First-principles data

When rhombohedral Na₄BiSc₃S₈ [#166] is calculated with r2SCAN, the electron band mass is 1.00 m0. When triclinic C₂H₆Cl₃O₂Ta [#2] is calculated with r2SCAN+rVV10, the VB1–VB2 splitting is 0.01 eV. We ran r2SCAN+U+rVV10 on monoclinic Cs₃NaTi₂Cl₉ [#12] and found that its Ti 3d partial density of states at the Fermi level per eV per Ti atom is 1.18 and its Cl 3p partial density of states at the Fermi level per eV per Cl atom is 0.043. We ran r2SCAN on hexagonal Fr₃Al₂H₉ [#194] and found that its mean atoms-in-molecules (AIM) basin volume for Fr is 42.4 Å³, its mean atoms-in-molecules (AIM) basin volume for Al is 4.7 Å³ and its mean atoms-in-molecules (AIM) basin volume for H is 13.5 Å³. We ran r2SCAN on monoclinic La₄CoGe₂ [#11] and found that its per-atom electron population of the occupied Ge(4s) states is 1.4, its germanium 4s band centre (filled states only, Fermi level at zero) is -7.86 eV, its per-atom electron population of the occupied Ge(4p) states is 3.0 and its germanium 4p band centre (filled states only, Fermi level at zero) is -1.67 eV. When orthorhombic BaMnS₂ [#63] is calculated with r2SCAN+rVV10, the elastic constant C11 is 103 GPa, the elastic constant C12 is 48.3 GPa, the elastic constant C13 is 25.6 GPa, the elastic constant C22 is 94.3 GPa, the elastic constant C23 is 31.5 GPa and the elastic constant C33 is 69.6 GPa. We ran r2SCAN on cubic Ca₅Pd₆Ge₆ [#229] and found that its per-atom electron population of the occupied Pd(4d) states is 9.4, its palladium 4d band centre (filled states only, Fermi level at zero) is -3.44 eV, its per-atom electron population of the occupied Ge(4s) states is 1.5, its germanium 4s band centre (filled states only, Fermi level at zero) is -8.67 eV, its per-atom electron population of the occupied Ge(4p) states is 3.3 and its germanium 4p band centre (filled states only, Fermi level at zero) is -2.87 eV. We ran r2SCAN on CaLa6Mg2 [C2/m] and found that its elastic constant C11 is 43.5 GPa, its elastic constant C12 is 18.1 GPa, its elastic constant C13 is 17.5 GPa, its elastic constant C22 is 45.2 GPa, its elastic constant C23 is 17.9 GPa and its elastic constant C33 is 42.4 GPa. We ran r2SCAN on triclinic Sr₂MgZn₂Sn₂(PO₄)₄ [#1] and found that its calculated min. direct gap is 2.79 eV and its calculated band gap including spin-orbit coupling is 2.69 eV. We ran r2SCAN+rVV10 on orthorhombic Rb₂AgCl₃ [#62] and found that its elastic constant C11 is 28.1 GPa, its elastic constant C12 is 18.7 GPa, its elastic constant C13 is 14.8 GPa, its elastic constant C22 is 33.6 GPa, its elastic constant C23 is 14.0 GPa and its elastic constant C33 is 32.7 GPa. We ran r2SCAN+rVV10 on tetragonal Na₂HgSnSe₄ [#82] and found that its ΔH_f is -0.73 eV atom⁻¹. We ran r2SCAN on Hf5AlSn2 [I4/mcm] and found that its N(E_F) with SOC is 0.82 per eV per atom. When tetragonal Sc₂Pt₉Ge [#123] is calculated with r2SCAN, the interband ε_2 at 0.5 eV is 32, the interband ε_2 at 0.75 eV is 33, the interband ε_2 at 1 eV is 31, the interband ε_2 at 1.25 eV is 30, the interband ε_2 at 1.5 eV is 27 and the interband ε_2 at 2 eV is 29. When SrCaAu2Ga2 [P-3m1] is calculated with r2SCAN, the elastic constant C11 is 127 GPa, the elastic constant C12 is 55.6 GPa, the elastic constant C13 is 41.2 GPa, the elastic constant C33 is 59.1 GPa, the elastic constant C44 is 26.6 GPa and the elastic constant C14 is 1.5 GPa. We ran r2SCAN on orthorhombic Sc₅ZrAu₆ [#71] and found that its density ρ is 10.7 g/cm^3. We ran r2SCAN+rVV10 on monoclinic RbK₂GaI₄ [#10] and found that its mean atoms-in-molecules (AIM) basin volume for Rb is 28.9 Å³, its mean atoms-in-molecules (AIM) basin volume for K is 23.0 Å³, its mean atoms-in-molecules (AIM) basin volume for Ga is 27.6 Å³ and its mean atoms-in-molecules (AIM) basin volume for I is 59.1 Å³.